Calculated properties

the reaction Ti(NH3)Cl2* → TiCl2* + NH3* on N/Ti-terminated TiN(100) / rev-vdW-DF2 (remark: this method missed its lab check) / ETS − EIS, with the adsorbed reactant as initial state 0.30 eV
Ti(C₂H₅)Br₃* → TiBr₃* + C₂H₅* on Al-terminated Al₃Ti(110) / rev-vdW-DF2 (remark: this method missed its lab check) / ETS − EIS, with the adsorbed reactant as initial state 0.55 eV
dissociation step *SiH₃SiH₂ → *SiH₃ + *SiH₂ on the (0001) facet of Ru / rev-vdW-DF2 (remark: this method missed its lab check; an adsorbate has partly split) / ETS − EIS, with the adsorbed reactant as initial state 0.30 eV
the reaction AlI* → Al* + I* on Al-terminated Al3Ta(110) / RPBE//rev-vdW-DF2 (remark: the surface itself rearranges; the saddle has no imaginary mode on a rigid slab) / ETS − EIS, with the adsorbed reactant as initial state 0.09 eV
the reaction Ni(acac)* → Ni(CH3C(O)CHC(CH2)O)* + H* on Ni(111), acac: acetylacetonate / r²SCAN+rVV10//rev-vdW-DF2 (remark: the same calculation in rev-vdW-DF2 missed its lab check) / ETS − EIS, with the adsorbed reactant as initial state 0.36 eV
CH₃C(CH)O* dissociation to CH₃CCH* + O* at the (110) surface of molybdenum / rev-vdW-DF2 (remark: this method missed its lab check) / ETS − EIS, with the adsorbed reactant as initial state 0.11 eV
H elimination from cyclo[CH₂CH₂CH₂CH₂CH₂CH₂CH₂CH₂]* to give cyclo[CH₂CH₂CH₂CH₂CH₂CH₂CH₂CH]* + H* on the Si-terminated (011) face of IrSi (b < a < c) / r²SCAN+rVV10//rev-vdW-DF2 (remark: the same calculation in rev-vdW-DF2 missed its lab check) / ETS − EIS, with the adsorbed reactant as initial state 0.92 eV / transition-state energy relative to the gas-phase reactant 0.18 eV
the reaction CH2CN* → CH2* + CN* on Al/Co-terminated CoAl(110) / r²SCAN+rVV10//rev-vdW-DF2 (remark: the same calculation in rev-vdW-DF2 missed its lab check; the energy of spin polarization is rev-vdW-DF2's; the slab's lower magnetic state isn't used) / ETS − EIS, with the adsorbed reactant as initial state 1.01 eV
reaction H2* → 2 H* on Si-terminated tetragonal MoSi2(112) precovered with 14.5 O per nm², slab cell with a surface area of 1.24 nm² / r²SCAN+rVV10//rev-vdW-DF2 (remark: the same calculation in rev-vdW-DF2 missed its lab check on clean surfaces' barriers; the surface itself rearranges; the layer has a lower arrangement that the search missed; may include a further rebuilding of the surface) / ETS − EIS, with the adsorbed reactant as initial state 1.18 eV / reverse barrier height, Eb,rev, from products at infinite separation on the surface 2.23 eV
CH₃C(O)O* dissociation to CH₂C(O)O* + H* at the (0001) surface of cobalt / rev-vdW-DF2 (remark: this method missed its lab check) / ETS − EIS, with the adsorbed reactant as initial state 1.21 eV
CH₃NH₂(ads) → CH₃(ads) + NH₂(ads) on mixed-terminated (Al/Sc) Al₃Sc(111) / rev-vdW-DF2 (remark: this method missed its lab check) / ETS − EIS, with the adsorbed reactant as initial state 1.82 eV / transition-state energy relative to the gas-phase reactant 0.66 eV
CH₃CHCH₂* dissociation to CH₃CHCH* + H* at the (111) surface of rhodium / rev-vdW-DF2 (remark: this method missed its lab check) / ETS − EIS, with the adsorbed reactant as initial state 0.44 eV / transition-state energy relative to the gas-phase reactant -0.84 eV
reaction Ni(CH3CH(CH3)NC(CH3)NC(CH3)CH3)(iPr-amd)* → Ni(iPr-amd)* + CH3CH(CH3)NC(CH3)NC(CH3)CH3* on Al/Ni-terminated NiAl(110), iPr-amd: N,N'-diisopropylacetamidinate / optB88-vdW//rev-vdW-DF2 (remark: the same calculation in rev-vdW-DF2 missed its lab check) / ETS − EIS, with the adsorbed reactant as initial state 0.88 eV
reaction Mo((CH3)3CNH)(NH2)* → Mo((CH3)3CN)(NH2)* + H* on Mo/N-terminated β-Mo2N(001) / r²SCAN+rVV10//rev-vdW-DF2 (remark: the same calculation in rev-vdW-DF2 missed its lab check; the program warned about an electronic state; the barrier may be too low, as DFT didn't follow the whole path) / ETS − EIS, with the adsorbed reactant as initial state 0.95 eV
the reaction Al(N(CH3)2)F* → AlF* + N(CH3)2* on Al-terminated RuAl(100) / rev-vdW-DF2 (remark: this method missed its lab check) / ETS − EIS, with the adsorbed reactant as initial state 1.10 eV
the reaction WO2* → WO* + O* on W(110) / optB88-vdW//rev-vdW-DF2 (remark: the same calculation in rev-vdW-DF2 missed its lab check) / ETS − EIS, with the adsorbed reactant as initial state 0.95 eV / transition-state energy relative to the gas-phase reactant -5.43 eV
cleavage of hydrogen from surface-bound CH₃CHCHC, with CH₂CHCHC and H both staying adsorbed, on tetragonal WSi₂(112) terminated by silicon / r²SCAN+rVV10//rev-vdW-DF2 (remark: the same calculation in rev-vdW-DF2 missed its lab check) / ETS − EIS, with the adsorbed reactant as initial state 1.29 eV
NH* → H* + N* on the Si-terminated (011) facet of RhSi (MnP structure type, axes b < a < c) / optB88-vdW//rev-vdW-DF2 (remark: the same calculation in rev-vdW-DF2 missed its lab check) / ETS − EIS, with the adsorbed reactant as initial state 1.68 eV
surface reaction BHOC(CH₃)(CHC(CH₃)(O))_ads → acac_ads + BH_ads on Ir(111), acac: acetylacetonate / optB88-vdW//rev-vdW-DF2 (remark: the same calculation in rev-vdW-DF2 missed its lab check) / ETS − EIS, with the adsorbed reactant as initial state 0.78 eV
H dissociation step AlH(N(CH₃)₃)(ad) → Al(N(CH₃)₃)(ad) + H(ad) on the Al/Rh-terminated RhAl(110) slab / rev-vdW-DF2 (remark: this method missed its lab check) / ETS − EIS, with the adsorbed reactant as initial state 0.03 eV
the reaction CH3NH* → CH3N* + H* on Si/Ti-terminated C54-TiSi2(131) (axes a < b < c) / rev-vdW-DF2 (remark: this method missed its lab check) / ETS − EIS, with the adsorbed reactant as initial state 1.02 eV
bond scission in adsorbed Si₂H₆ to give 2 SiH₃* on the Co/Si-terminated surface of CoSi(100) / RPBE//rev-vdW-DF2 (remark: it probably has a faster way to split) / ETS − EIS, with the adsorbed reactant as initial state 0.61 eV / transition-state energy relative to the gas-phase reactant -0.72 eV
the reaction Si2H6* → SiH3SiH2* + H* on Si-terminated PtSi(011) (axes b < a < c) / optB88-vdW//rev-vdW-DF2 (remark: the same calculation in rev-vdW-DF2 missed its lab check) / ETS − EIS, with the adsorbed reactant as initial state 0.33 eV / transition-state energy relative to the gas-phase reactant -0.11 eV
reaction Ta(NH2)Cp(CO)* → TaCp(NH)(CO)* + H* on N-terminated ε-TaN(10-11) / RPBE//rev-vdW-DF2 / ETS − EIS, with the adsorbed reactant as initial state 1.14 eV
Si₂Cl₆(ads) → SiCl₂SiCl₃(ads) + Cl(ads) on Si-terminated CoSi₂(111) / rev-vdW-DF2 (remark: this method missed its lab check) / ETS − EIS, with the adsorbed reactant as initial state 0.85 eV / transition-state energy relative to the gas-phase reactant 0.36 eV
SiF_ads → F_ads + Si_ads step on the Si-terminated Mo₅Si₃(110) surface / RPBE//rev-vdW-DF2 (remark: the saddle has no imaginary mode on a rigid slab) / ETS − EIS, with the adsorbed reactant as initial state 1.28 eV
SiBr_ads → Br_ads + Si_ads step on the Si-terminated TaSi₂(10-12) surface / r²SCAN+rVV10//rev-vdW-DF2 (remark: the same calculation in rev-vdW-DF2 missed its lab check; the saddle has no imaginary mode on a rigid slab; an earlier saddle may be higher) / ETS − EIS, with the adsorbed reactant as initial state 0.74 eV
the reaction NH2* → NH* + H* on Cu(111) / r²SCAN+rVV10//rev-vdW-DF2 (remark: the same calculation in rev-vdW-DF2 missed its lab check) / ETS − EIS, with the adsorbed reactant as initial state 1.42 eV
CH₃CCH* → CH₃C* + CH* on Si-terminated Mo₃Si(110) / optB88-vdW//rev-vdW-DF2 (remark: the same calculation in rev-vdW-DF2 missed its lab check) / ETS − EIS, with the adsorbed reactant as initial state 1.11 eV / transition-state energy relative to the gas-phase reactant -1.03 eV
reaction CH3C(CH2)C(CH3)CH3* → dmbd* + H* on Ru/Si-terminated CsCl-type RuSi(110), dmbd: 2,3-dimethylbutadiene / r²SCAN+rVV10//rev-vdW-DF2 (remark: the same calculation in rev-vdW-DF2 missed its lab check) / ETS − EIS, with the adsorbed reactant as initial state 0.73 eV
SiFN(CH₃)₂* → N(CH₃)₂* + SiF* on Si-terminated NbSi₂(10-12) / r²SCAN+rVV10//rev-vdW-DF2 (remark: the same calculation in rev-vdW-DF2 missed its lab check; the barrier may be too low, as DFT didn't follow the whole path) / ETS − EIS, with the adsorbed reactant as initial state 0.41 eV
Ni(CH₂CHCH₂)₂(ads) → Ni(CH₂CHCH₂)(CH₂CCH₂)(ads) + H(ads) on Si-terminated NiSi₂(111) / r²SCAN+rVV10//rev-vdW-DF2 (remark: the same calculation in rev-vdW-DF2 missed its lab check; the barrier may be too low, as DFT didn't follow the whole path) / ETS − EIS, with the adsorbed reactant as initial state 1.50 eV / transition-state energy relative to the gas-phase reactant -1.68 eV